Q: What does CCSD(T)//PBE0-D3(BJ) give for the gas-phase reaction [LaMe3]2 → 2 LaMe3 (remark: not checked against measurements)?
A: The dissociation enthalpy at 298 K is 230.5 kJ/mol.

Task: estimate the r²SCAN+rVV10 result for the etch step (*NH)2(*O)Si(OH) + HF(g) → (*NH)2SiF(OH) + *OH (HF breaking the Si-O back bond, with a neighbouring group of the surface as the proton's relay) on Si<sub>2</sub>N<sub>2</sub>O (amorphous, surface groups per nm²: 1.7 NH<sub>2</sub>, 3.4 OH, 3.4 NH) (at the Si that starts bonded to O at 1.62, O at 1.66, N at 1.70 and N at 1.73 Å, whose 1.66 Å bond breaks, 1.18 nm² cell) (remark: this method missed its lab check on barriers; a higher saddle may lie on the way; its edge-sharing tetrahedra may be unusually reactive; one patch of a glass that a learned potential made; one site of one small amorphous model; the saddle covers only a later part of the step; the saddle covers only part of the step; the surface is metastable, as it has a lower form).
Answer: reverse activation energy 2.25 eV

Task: estimate the scalar-relativistic r²SCAN result for a pair of neutral Ag and Sb atoms in vacuum (lowest electronic state found, the interaction energy over the bare nuclei's repulsion) (remark: not checked against measurements).
Answer: screening function at an interatomic distance of 0.8 Å 0.0155, screening function at an interatomic distance of 0.9 Å 0.0110, screening function at an interatomic distance of 1 Å 0.00789, screening function at an interatomic distance of 1.1 Å 0.00565, screening function at an interatomic distance of 1.2 Å 0.00395 and screening function at an interatomic distance of 1.3 Å 0.00274

Task: estimate the scalar-relativistic MP2 result for a pair of neutral F and Mg atoms in vacuum (lowest electronic state found, relative to the separate atoms) (remark: not checked against measurements).
Answer: E<sub>int</sub> at R = 0.9 Å 46.52 eV, E<sub>int</sub> at R = 1 Å 26.03 eV, E<sub>int</sub> at R = 1.1 Å 12.90 eV, E<sub>int</sub> at R = 1.2 Å 4.964 eV, E<sub>int</sub> at R = 1.3 Å 0.270 eV and E<sub>int</sub> at R = 1.4 Å -2.432 eV

Task: estimate the rev-vdW-DF2 result for MoCl<sub>4</sub> (molybdenum tetrachloride) (P-31m) (remark: not checked against measurements; has imaginary modes; open d shells are described poorly without a U).
Answer: formation free energy at 200 °C including harmonic vibrational contributions, with solid Mo and Cl<sub>2</sub> gas at 1 bar as reference states -0.669 eV/atom, formation free energy at 300 °C including harmonic vibrational contributions, with solid Mo and Cl<sub>2</sub> gas at 1 bar as reference states -0.606 eV/atom and formation free energy at 400 °C including harmonic vibrational contributions, with solid Mo and Cl<sub>2</sub> gas at 1 bar as reference states -0.543 eV/atom

Q: What does ωB97M-V//r²SCAN+rVV10 give for adsorbed CF<sub>3</sub>COOH on a bare monoclinic WO<sub>3</sub> (001) surface (coverage 0.92 per nm², intact) (remark: not checked against measurements)?
A: The adsorbate binding energy E<sub>b</sub> (more negative = stronger binding) is -1.21 eV.

Q: What does r²SCAN-D4//ωB97X-D3(BJ) give for the gas-phase dissociative ionization e⁻ + InCl3(NHMe2) → InCl2(NHMe2) + Cl⁺ + 2 e⁻ (remark: not checked against measurements)?
A: The thermochemical onset at 0 K is 17.01 eV.

Q: What does ωB97M-V//ωB97X-D3(BJ) give for the gas-phase dissociation Ti(NH2)2(NMe2)2⁻ → Ti(NH2)2(NMe2) + NMe2⁻ (remark: not checked against measurements)?
A: The energy change on dissociation at 0 K is 3.06 eV.

Q: What does r²SCAN+rVV10 give for tBuNH2 adsorbed on bare cubic TaN(100), distorted (coverage 0.65 per nm², intact) (remark: the thin slab distorts; the surface is metastable, as it has a lower form)?
A: The Bader charge on the adsorbate (net, positive for electron loss) is 0.02 e and the work function shift upon adsorption is -0.68 eV.

Q: What does r²SCAN+rVV10 give for a surface O atom (bonded to Si, and to Mo of the adsorbate; level with the adsorbate-free surface's top heavy atom) beside the adsorbed product of the step O-H* + MoO2Cl2 → O-MoO2Cl* + HCl on (OH + H)/Si<sub>0.5</sub>Ge<sub>0.5</sub>(100) (Si–OH and Ge–H on each dimer, alternate sides of the row) (coverage 0.82 per nm²) (remark: one random arrangement of the alloy; the product may have lower forms)?
A: The O-Si bond distance is 1.69 Å and the O(surface)-Mo(adsorbate) bond distance is 1.83 Å.

Q: What does r²SCAN+rVV10//rev-vdW-DF2 give for Sc(CH<sub>3</sub>)Cl<sub>2</sub>* → ScCl<sub>2</sub>* + CH<sub>3</sub>* on Al/Sc-terminated Al<sub>3</sub>Sc(111) (remark: this method puts whole depositions too far uphill)?
A: The surface reaction energy ΔE, each adsorbate in its own cell is 0.05 eV.

Task: estimate the B2GP-PLYP-D3(BJ)//ωB97X-D3(BJ) result for the gas-phase electron-impact ion-pair formation B<sub>2</sub>(OH)<sub>4</sub> + e⁻ → B(OH)<sub>2</sub>⁺ + B(OH)<sub>2</sub>⁻ + e⁻ (parent molecule: tetrahydroxydiboron) (remark: not checked against measurements).
Answer: thermochemical onset at 0 K 10.65 eV

Q: What does PBE0-D3(BJ)//ωB97X-D3(BJ) give for the gas-phase ion-pair dissociation e⁻ + RuF₆ → RuF₅⁺ + F⁻ + e⁻ (remark: not checked against measurements)?
A: The thermochemical onset at 0 K is 10.62 eV.

Q: What does transition-state theory with Eckart tunneling on ωB97M-V//ωB97X-D3(BJ) give for the gas-phase reaction Si(CH3)2(N(CH3)2)2 + SiH3OH → Si(CH3)2(OSiH3)(N(CH3)2) + HN(CH3)2 (second reactant: a molecular model of a lone silanol, in its smallest model; surface modeled: silica) (remark: not checked against measurements; part of the path wasn't followed, so the barrier may be higher)?
A: The log₁₀ of the rate coefficient in cm³ molecule⁻¹ s⁻¹ at 100 °C in the high-pressure limit is -22.2, the log₁₀ of the rate coefficient in cm³ molecule⁻¹ s⁻¹ at 200 °C in the high-pressure limit is -20.8, the log₁₀ of the rate coefficient in cm³ molecule⁻¹ s⁻¹ at 300 °C in the high-pressure limit is -19.9 and the log₁₀ of the rate coefficient in cm³ molecule⁻¹ s⁻¹ at 400 °C in the high-pressure limit is -19.3.

Task: estimate the RPBE//rev-vdW-DF2 result for the dissociation of adsorbed CH<sub>2</sub>N into adsorbed HCN and H on Ir(111) (remark: not checked against measurements).
Answer: surface reaction energy ΔE, each adsorbate in its own cell 0.27 eV

Q: What does rev-vdW-DF2 give for the AbBcA BaCcB configuration of double-layer In<sub>2</sub>S<sub>3</sub> (α-In<sub>2</sub>Se<sub>3</sub> structure type, outer cations tetrahedral, inner cations octahedral) (sites lettered from the bottom, anions in capitals, in an applied vertical field D/ε0, positive upward, atoms held fixed) (remark: not checked against measurements)?
A: The clamped-ion out-of-plane polarizability per unit area over ε_0 (derivative of the potential step with respect to the field) is 15.95 Å.